First-principles data

| Formula | Symmetry | Functional | Remark | Lattice thermal conductivity along the a axis at 300 K from the Boltzmann transport equation with HSE06 [W m⁻¹ K⁻¹] | Lattice thermal conductivity along the b axis at 300 K from the Boltzmann transport equation with HSE06 [W m⁻¹ K⁻¹] | c-axis κ_l at T = 300 K obtained by solving the BTE at the HSE06 level [W m⁻¹ K⁻¹] | κ-weighted median phonon MFP (HSE06, BTE, 300 K) [nm] | Mean phonon thermal conductivity κ_ph at 300 K for isotopically pure material (Boltzmann transport, HSE06) [W m⁻¹ K⁻¹] | Relative contribution of four-phonon processes to the scattering of heat-carrying modes at 300 K, from the Boltzmann transport equation with HSE06 [%] |
|---|---|---|---|---|---|---|---|---|---|
| hexagonal MgCd₄O₅ | P6̄m2 | HSE | metallic, and in good metals electrons carry most of the heat; the lattice part leaves out scattering by electrons, so may be too high | 4.30 | 4.30 | 6.95 | 27.1 | 5.24 | 10.2 |